Computed values

[r2SCAN] Sr3CrNiO6 (R-3c): largest on-site spin moment = 1.990 μ_B
[LDA] Cs2NaFeF6 (Fm-3m, #225), -4.5% biaxial strain in the (001) plane: largest on-site spin moment = 3.869 μ_B
[PBE] La2FeAlO6 (I4/m, #87), +3% biaxial strain in the (110) plane, other dimensions held (remark: doubtful: the cells may be in different spin or electronic states, so their differences needn't come from the stated change): largest on-site spin moment = 3.973 μ_B, strain-induced change in total energy = -41.54 meV per atom, mean biaxial stress (tension positive) = 6.603 GPa
[PBE] BaNi2Ga9 (P6/mmm, #191): largest on-site spin moment = 0.000 μ_B